Compound; Space group; Case; Theory; Result
Mn4AsTe2; I4/mmm; double counting: fixed, bands: r2scan, kelvin: 600; r2SCAN+DMFT at 600 K with a fixed double counting; "resistivity's change with a tenth of the assumed scattering rate 1 %; paramagnet's power factor at 600 K by DMFT 1.9 μW/(cm K²); paramagnet's electronic thermal conductivity at 600 K by DMFT 1.2 W/(m K)"
LiNi3O4; Pm-3m; double counting: following, bands: r2scan, kelvin: 600; r2SCAN+DMFT at 600 K; "resistivity's change with a tenth of the assumed scattering rate 6 %; paramagnet's electronic thermal conductivity at 600 K by DMFT 3.8 W/(m K)"
LiNi4O5; C2/m; double counting: fixed, bands: r2scan, kelvin: 600; r2SCAN+DMFT at 600 K with a fixed double counting; "resistivity's change with a tenth of the assumed scattering rate 5 %; paramagnet's electronic thermal conductivity at 600 K by DMFT 3.0 W/(m K)"
full-Heusler Fe2VSi; -; double counting: fixed, bands: r2scan, kelvin: 600; r2SCAN+DMFT at 600 K with a fixed double counting; resistivity's change with a tenth of the assumed scattering rate 53 %
Th2Mn6CoNiP24; R-3; double counting: fixed, bands: r2scan, kelvin: 600; r2SCAN+DMFT at 600 K with a fixed double counting; "resistivity's change with a tenth of the assumed scattering rate 28 %; paramagnet's electronic thermal conductivity at 600 K by DMFT 3.3 W/(m K)"
Nb3MnFe4Sb4; P-43m; double counting: fixed, bands: r2scan, kelvin: 600; r2SCAN+DMFT at 600 K with a fixed double counting; "resistivity's change with a tenth of the assumed scattering rate 27 %; paramagnet's electronic thermal conductivity at 600 K by DMFT 2.1 W/(m K)"
MnNi2Al3; P4/mmm; -; r2SCAN+DMFT at 600 K with a fixed double counting; "resistivity's change with a tenth of the assumed scattering rate 33 %; paramagnet's power factor at 600 K by DMFT 0.3 μW/(cm K²); paramagnet's electronic thermal conductivity at 600 K by DMFT 17.5 W/(m K)"
LiMn3Ge2Te6; C2/m; double counting: following, bands: r2scan, kelvin: 600; r2SCAN+DMFT at 600 K; "resistivity's change with a tenth of the assumed scattering rate 13 %; paramagnet's power factor at 600 K by DMFT 2.5 μW/(cm K²); paramagnet's electronic thermal conductivity at 600 K by DMFT 5.9 W/(m K)"
hexagonal Laves phase MgCo2; -; double counting: fixed, bands: r2scan, kelvin: 600; r2SCAN+DMFT at 600 K with a fixed double counting; resistivity's change with a tenth of the assumed scattering rate 62 %
Ca2CuN2; I4/mmm; double counting: fixed, bands: r2scan, kelvin: 600; r2SCAN+DMFT at 600 K with a fixed double counting; resistivity's change with a tenth of the assumed scattering rate 88 %
LiNi6O7; C2/m; double counting: following, bands: r2scan, kelvin: 600; r2SCAN+DMFT at 600 K; "resistivity's change with a tenth of the assumed scattering rate 6 %; paramagnet's electronic thermal conductivity at 600 K by DMFT 2.7 W/(m K)"
BaSrCrMoO6; F-43m; double counting: following, bands: r2scan, kelvin: 600; r2SCAN+DMFT at 600 K; "resistivity's change with a tenth of the assumed scattering rate 16 %; paramagnet's power factor at 600 K by DMFT 1.9 μW/(cm K²); paramagnet's electronic thermal conductivity at 600 K by DMFT 1.8 W/(m K)"
NaCaLa2Rh4O12; Pm; j: 0.2, double counting: following, bands: r2scan, kelvin: 600; r2SCAN+DMFT at 600 K with J = 0.2 eV; "resistivity's change with a tenth of the assumed scattering rate 43 %; paramagnet's electronic thermal conductivity at 600 K by DMFT 2.7 W/(m K)"
Fe5Co24; I-43m; -; r2SCAN+DMFT at 600 K with a fixed double counting; "resistivity's change with a tenth of the assumed scattering rate 9 %; paramagnet's power factor at 600 K by DMFT 0.1 μW/(cm K²); paramagnet's electronic thermal conductivity at 600 K by DMFT 20.7 W/(m K)"
TlSr2Sm2Ni2O9; Fmm2; -; r2SCAN+DMFT at 600 K; "resistivity's change with a tenth of the assumed scattering rate 6 %; paramagnet's electronic thermal conductivity at 600 K by DMFT 1.0 W/(m K); paramagnet's power factor at 600 K by DMFT 0.0 μW/(cm K²)"
Ta7Fe17Al8; Fm-3m; double counting: fixed, bands: r2scan, kelvin: 600; r2SCAN+DMFT at 600 K with a fixed double counting; "resistivity's change with a tenth of the assumed scattering rate 15 %; paramagnet's power factor at 600 K by DMFT 5.5 μW/(cm K²); paramagnet's electronic thermal conductivity at 600 K by DMFT 0.7 W/(m K)"